Computed values

Bi4TeSe5 (Cm)
functional: DFT (LDA)
remark: doubtful: it includes the strain energy of another functional's geometry
alloy formation enthalpy from the R3̄m parent compounds Bi₂Te₃ and Bi₂Se₃: -2.030 meV atom⁻¹

Bi₂TeSe₂ (No. 12)
functional: r²SCAN+rVV10
remark: doubtful: it includes the strain energy of another functional's geometry
alloy formation enthalpy from the R3̄m parent compounds Bi₂Te₃ and Bi₂Se₃: -6.600 meV atom⁻¹